First-principles data

crystal & symmetry & functional & mean surface energy γ of the equilibrium morphology (slabs relaxed by ML force field, not by DFT) [J/m²] & fractional contribution of the dominant facet family to the Wulff surface area, using MLFF-relaxed rather than DFT-relaxed slabs [%] & equilibrium crystal shape (ECS) flatness (slabs relaxed by ML potential, not DFT) & Wulff shape elongation (MLIP-relaxed slabs, no DFT relaxation) & Wulff particle sphericity Ψ (surface slabs relaxed by a machine-learning force field, not DFT) \\
\hline
SnO2 & Pbca & a learned potential, on slabs that it relaxed and DFT didn't & 1.62 & 30 & 1.02 & 1.19 & 0.95 \\